Computed values

* orthorhombic Ba2ZnAs2(010) covered by cubic NdCd(110): r²SCAN+rVV10 shortest interatomic distance across the interface 3.01 Å, potential step due to the interface dipole 1.42 eV
* tetragonal cadmium silicon arsenide (110) covered by cubic aluminum(110), coincidence cell 2: r²SCAN+rVV10 shortest interatomic distance across the interface 2.51 Å, potential step due to the interface dipole -0.358 eV
* tetragonal CaZnF4(001) covered by rhombohedral lanthanum aluminate (01-12): r²SCAN+rVV10 shortest interatomic distance across the interface 1.83 Å
* orthorhombic silver selenate (001) covered by hexagonal Ta2AlC(0001): r²SCAN+rVV10 shortest interatomic distance across the interface 2.02 Å, potential step due to the interface dipole -0.303 eV
* rhombohedral IGZO(11-20) covered by tetragonal TiAlN2(001) [rock salt (100)]: r²SCAN+rVV10 shortest interatomic distance across the interface 1.79 Å, potential step due to the interface dipole -2.27 eV
* rhombohedral Y6WO12(10-11) covered by rhombohedral Bi4Se3(0001): r²SCAN+rVV10 shortest interatomic distance across the interface 2.38 Å, potential step due to the interface dipole 0.529 eV
* orthorhombic Ba3GeO(010) covered by cubic HoRh(100): r²SCAN+rVV10 shortest interatomic distance across the interface 2.06 Å, potential step due to the interface dipole 1.76 eV
* monoclinic HZO(001) [ferroelectric hafnia (100)] covered by cubic lead(100): r²SCAN+rVV10 shortest interatomic distance across the interface 2.91 Å, potential step due to the interface dipole -0.634 eV